Simulation summary

## ScSbCr2O6 (R3, rhombohedral)
PBEsol results
remark: not the ground state
energy of formation: -2.12 eV per atom

## B3P2Sb (Imm2, orthorhombic)
optB86b-vdW results
calculated band gap: 0.61 eV

## CaAuC2 (Amm2)
r2SCAN+rVV10 results
density of states within about 0.2 eV of the Fermi level: 0.255 states/eV per atom
mean Fermi velocity: 5.260 10⁵ m/s

## GaAu2Ca2 (C2/m, monoclinic)
r2SCAN-L results
density of states within about 0.4 eV of the Fermi level: 0.466 states/eV per atom

## Cd2SnSiP4 (I-4), on the lattice of Hg2SnSiP4
HISS results
calculated smallest direct gap: 2.409 eV

## AlAuS2 (C2/c, monoclinic)
evGW0@PBEsol results
calculated band gap: 1.33 eV

## CdAgCa2 (P4/mmm, tetragonal)
optB88-vdW results
remark: doubtful
mean Fermi velocity: 4.958 10⁵ m/s

## K4Ca2Cd2Bi3Sb (Fmm2)
PBEsol results
mean electron mass: 0.06 electron masses